{"formula": "short-circuited Ru(0001)/Hf0.5Zr0.5O2(111)/Ru(0001) capacitor with a polar Pca2_1 film", "case": "6 cation planes thick, ordered alloy, hcp Ru strained to fit the film, abrupt single-domain model, polarization counted from cubic fluorite, with 1/2 O removed for each outermost cation at its top interface, polarized away from the top interface", "xc": "LDA on r2SCAN+rVV10 geometries", "remark": "not checked against measurements; includes any change in the interface's reconstruction", "energy change from the stoichiometric interface (relative to O2 at 0 K, uncorrected) [eV per O removed]": 4.13}
{"formula": "loss of one H atom from adsorbed CH3C(CH2)CH2 to the Mo(321) surface, leaving CH3C(CH)CH2* and H*", "xc": "RPBE//rev-vdW-DF2", "remark": "not checked against measurements", "reaction energy (each species adsorbed separately) [eV]": -0.21}
{"formula": "amorphous In-Ga-Zn-O (In:Ga:Zn = 2:1:1)", "case": "O atom (bonded to 3 In and 1 Ga; 2.74 Å from the defect) at interstitial H (charge -1; as a hydroxyl; nearest metals Zn at 2.3 Å, In at 2.6 Å, In at 2.7 Å, In at 3.0 Å and In at 3.0 Å)", "xc": "HSE06 on r2SCAN geometries", "remark": "such values missed their lab check; a learned potential made the glass; it may ionize in a larger cell; metals trap two of the electrons, and in HSE06 such forms are almost never as stable as charge +1", "quadrupole coupling C_Q of ¹⁷O [MHz]": 1.23}
{"formula": "bare AlN(10-10) surface", "case": "Cl atom (in ClMoO2; bonded to Mo, and to Al of the surface) of reacted MoO2Cl2 (split into ClMoO2 (on Al and N) and Cl (on Al)), adsorbed at a surface density of 1.08 × 10¹⁴ per cm²", "xc": "PBEsol ΔSCF on r2SCAN+rVV10 geometries", "remark": "not checked against measurements; other products may be lower", "core-level Cl 2p3/2 binding-energy shift (relative to Cl bonded to Mo in gaseous MoO2Cl2) [eV]": -2.89}
{"formula": "hydrogenated amorphous silicon carbonitride (SiCN:H) with 21% H (modelled as Si46N32C26H28)", "case": "reaction Si-H + NH3 → Si-NH2 + H2 of one molecule with one Si-H bond, at one 1.48 Å bond picked as typical, with the attacked Si bonded to 1 H, 1 N and 2 C, and the leaving H to 1 Si", "xc": "PBE0-D3(BJ) on r2SCAN+rVV10 geometries", "remark": "barely checked against measurements; the glass is a bond-switching model; this glass's gap and easiest reactions may be those of defects; probably about 0.2 eV too low, to judge by coupled cluster on molecules", "transition-state energy (relative to the free gas and the empty glass) [eV]": 1.93, "activation barrier (from the molecule's lowest state beside the bond) [eV]": 2.37}
{"formula": "Y,Ce-codoped t-Hf0.5Zr0.5O2 (P42/nmc) with 6.25% Y and 3.12% Ce on the cation sublattice and 1.56% of O sites vacant for charge compensation", "case": "zero stress, one Zr15Hf14Y2CeO63 special quasirandom structure (SQS)", "xc": "r2SCAN+rVV10", "effective coordination number of Y": 7.8, "mean bond length of Y [Å]": 2.316, "effective coordination number of Hf": 6.4, "mean bond length of Hf [Å]": 2.129, "effective coordination number of Zr": 6.9, "mean bond length of Zr [Å]": 2.163}
{"formula": "4H-SiC", "case": "H_i-O_i, 4H polytype, charge 0, spin 1/2, about C1 symmetry, nucleus: C with 4 Si at 1.87 to 1.90 Å, 4.48 Å from the atom with the most spin", "xc": "r2SCAN on HSE06 geometries", "remark": "this charge is never the stable one", "net spin on the atom (in its Voronoi cell) [electrons]": 0.012}
{"formula": "Cl-covered Pt(110) at a coverage of 13.8 Cl atoms/nm², starting from the clean surface", "case": "0.87 nm² supercell", "xc": "r2SCAN+rVV10", "remark": "a rebuilt layer, which a real surface needn't reach; its electronic state is in doubt; r2SCAN+rVV10's magnetism here may be an artefact", "number of broken back bonds in the cell": 11}